| Crystal | Theory | Enthalpy of formation [eV/atom] |
|---|---|---|
| petzite (Ag₃AuTe₂) | r2SCAN+rVV10 | -0.1 |